When Sn₂NiFe (space group P6/mmm) (pressure: 12 GPa) is calculated with GGA-PBEsol, the net spin moment is 0.37 μB per atom.

We ran GGA-PBE on CsCl-type CuTi and found that its net spin moment is 0.37 μB per atom.

When CoMnSb₂As₂ (space group Pm) (pressure: 12 GPa) is calculated with GGA-PBE, the net spin moment is 0.12 μB per atom.

We ran WC on Pt₃Fe₂ (space group I4/mmm) and found that its net spin moment is 1.37 μB per atom.

When PdMn3O7 (space group P21/m) is calculated with r2SCAN meta-GGA, the net spin moment is 0.86 μB per atom.

When Zn₃Ni (space group Pm-3m) (fixed NiPt₃ cell) is calculated with GGA-PBE, the net spin moment is 0.00 μB per atom.

We ran TPSS on PtVSSe₃ (space group P3m1) and found that its net spin moment is 0.21 μB per atom.

When Ni₂CoFe₃ (space group C2/m) is calculated with GGA-PBEsol, the net spin moment is 1.76 μB per atom.

Experimentally, Co (Fm-3m) has a saturation moment per atom of 1.7 μB (fcc, approximate value). When fcc cobalt metal is calculated with GGA-PBE, the net spin moment is 1.60 μB per atom.

When VMn₂Rb₃O₈ (space group P-3m1) is calculated with r2SCAN meta-GGA, the net spin moment is 0.43 μB per atom.

When BiNi (space group P63/mmc) (on the lattice of BiPd) is calculated with r2SCAN+rVV10, the net spin moment is 0.00 μB per atom.

When L12 Co₃Ti is calculated with GGA-PBEsol, the net spin moment is 0.66 μB per atom.